Simulation summary

1. Ti-Mn-Cu compound Ti5Mn4Cu (P4/mmm), (1 1 0)-oriented surface, 6.3 Å thick: r2SCAN (remark: doubtful) surface formation energy 1.93 J/m²
2. Pt2PdB (Cmcm), (100) surface, 8.4 Å film: PBEsol (remark: doubtful: the cell, or its vacuum, may be too small for this result) surface formation energy 1.95 J/m²
3. Co-Sn compound CoSn4 (Ccce), (0 1 0)-oriented surface, 5.7 Å thick: HSE06 (remark: doubtful: it includes the strain energy of another functional's geometry) surface formation energy 0.59 J/m²
4. RhAl4Ge (rhodium aluminum germanide) (I41/amd), (1 1 0)-oriented surface, 8.4 Å thick: r2SCAN surface formation energy 1.28 J/m²
5. SrV2O6 (C2/m), (010) surface, 3.6 Å film: r2SCAN+D3(BJ) surface formation energy 0.68 J/m²
6. Ti-Ag compound TiAg2 (P6/mmm), (10-11)-oriented surface, 8.9 Å thick: PBEsol surface formation energy 1.49 J/m²
7. Ir-Co compound Ir3Co (P-6m2), (11-20)-oriented surface, 5.4 Å thick: r2SCAN (remark: doubtful) surface formation energy 3.03 J/m²
8. Hg2ZnTe3 (P3m1), (11-20) surface, 4.5 Å film: PBEsol surface formation energy 0.16 J/m²
9. HCoOCl(11-20) slab (P63mc), 6.6 Å thick: SevenNet-0 (machine-learned potential) surface formation energy 0.27 J/m²
10. Heusler SnPd2Sc(1 1 0) slab, 11.5 Å thick: PBEsol surface formation energy 1.28 J/m²
11. Ta-Mo compound Ta4Mo3 (R-3m), (0001)-oriented surface, 19.6 Å thick: PBEsol surface formation energy 3.07 J/m²
12. In-Sn compound In8Sn (I4/mmm), (0 0 1)-oriented surface, 5.0 Å thick: PBEsol surface formation energy 0.47 J/m²
13. Ti-Bi compound TiBi2 (Fddd), (1 0 0)-oriented surface, 7.2 Å thick: r2SCAN+SOC (remark: doubtful: it includes the strain energy of another functional's geometry) surface formation energy 0.64 J/m²
14. Ti5Sb (titanium antimonide) (Cmmm), (0 1 0)-oriented surface, 6.5 Å thick: LDA (remark: doubtful: it includes the strain energy of another functional's geometry) surface formation energy 2.45 J/m²
15. InGaSe3 (indium gallium selenide) (Cc), (0 1 0)-oriented surface, 11.9 Å thick: PET-OMAD-S (machine-learned potential) surface formation energy 0.32 J/m²
16. PuSb2 (plutonium diantimonide) (Cmce), (1 1 0)-oriented surface, 8.6 Å thick: PBEsol surface formation energy 0.68 J/m²
17. Ru-Ir compound RuIr (P-3m1), (10-10)-oriented surface, 4.7 Å thick: r2SCAN+rVV10 (remark: doubtful: it includes the strain energy of another functional's geometry) surface formation energy 3.13 J/m²
18. Ti-Ru-Pt compound Ti3Ru2Pt (P4/mmm), (1 0 1)-oriented surface, 5.9 Å thick: HISS (remark: doubtful: it includes the strain energy of another functional's geometry) surface formation energy 2.69 J/m²
19. Sn2Pb2SeTe3(1 0 0) slab (C2/m), 21.8 Å thick: PBEsol surface formation energy 0.45 J/m²
20. AlSnS2 (aluminum tin sulfide) (I4/mcm), (1 0 0)-oriented surface, 15.6 Å thick: r2SCAN+SOC surface formation energy 0.06 J/m²
21. CaZrO3 (calcium zirconate) (R-3), (0001)-oriented surface, 10.1 Å thick: SevenNet-0 (machine-learned potential) surface formation energy 0.76 J/m²
22. CaZnPH (P63mc), (11-20) surface, 6.0 Å film: r2SCAN+rVV10 surface formation energy 0.96 J/m²
23. FeIn2S4 (iron indium sulfide) (I-42m), (1 0 1)-oriented surface, 4.9 Å thick: PBEsol surface formation energy 0.36 J/m²
24. BaNi2Ge (barium nickel germanide) (P63/mmc), (10-10)-oriented surface, 10.7 Å thick: HSE06 (remark: doubtful: it includes the strain energy of another functional's geometry) surface formation energy 1.11 J/m²